Calculated properties

According to transition-state theory on ωB97M-V//r²SCAN+rVV10, the reaction O-[C3H9Si]* + Si2Cl6 → O-Si(SiCl3)Cl2* + [C3H9Si]Cl at a full inhibitor layer of (dimethylamino)trimethylsilane (bound by SiMe3(NMe2) + H* → SiC3H9* + C2H7N; 2.8 per nm²) on amorphous SiO2 with 4.1 OH per nm² (1.45 nm² cell, gas at 10 Pa) (remark: not checked against measurements; an unconfirmed saddle; one patch of a glass that a learned potential made; the slab has a lower form; with estimated vibrations) has a log10 of the net rate per site in s⁻¹ at 250 °C, for this reaction in the absence of competing ones of -15.4, a log10 of the net rate per site in s⁻¹ at 400 °C, for this reaction in the absence of competing ones of -12.3 and a log10 of the net rate per site in s⁻¹ at 550 °C, for this reaction in the absence of competing ones of -10.4. At the transition-state theory on r²SCAN+rVV10 level, the reaction Ru(EtCp)* + H2 → RuH(EtCp)* + H* (with that H on an atom that held the fragment) on amorphous Si3N4 with 4.3 NH2 and 4.3 NH per nm², carrying the product of N-H* + Ru(EtCp)(dmpd) → N-Ru(EtCp)* + Hdmpd (1.16 nm² surface unit cell, gas-phase pressure of 10 Pa) (remark: not checked against measurements; a higher saddle may lie on the way; an unconfirmed saddle; from a constrained structure, not a true saddle; includes a rearrangement of the surface; its edge-sharing tetrahedra may be unusually reactive; one patch of a glass that a learned potential made; the precursor's own reaction is doubtful; the product can fall back, so it assumes a further step that takes 1 s; the reference surface relaxed to a lower form; the slab has a lower form) shows a log10 of the net rate per site in s⁻¹ at 150 °C, for this reaction in the absence of competing ones of -8.9, a log10 of the net rate per site in s⁻¹ at 250 °C, for this reaction in the absence of competing ones of -9.3, a log10 of the net rate per site in s⁻¹ at 350 °C, for this reaction in the absence of competing ones of -9.5 and a log10 of the net rate per site in s⁻¹ at 450 °C, for this reaction in the absence of competing ones of -9.7.